* amorphous HfO2 with 6.7 OH per nm², carrying the product of Ru(chd)(CO)3 → Ru(chd)(CO)2* + CO, reaction Ru(chd)(CO)2* + H2 → Ru(chd)(CO)(H2)* + CO, 1.19 nm² cell: rev-vdW-DF2//r²SCAN+rVV10 (remark: not checked against measurements; one patch of a glass that a learned potential made) E<sub>TS</sub> − E<sub>IS</sub>, with the adsorbed state as initial state (IS) 1.51 eV, ΔE<sub>TS</sub> (vs. separated reactants) 1.42 eV, reaction energy from the separated reactants to the adsorbed products 1.42 eV, net reaction energy with reactants and products at infinite separation 1.62 eV, energy required to desorb the gaseous product 0.20 eV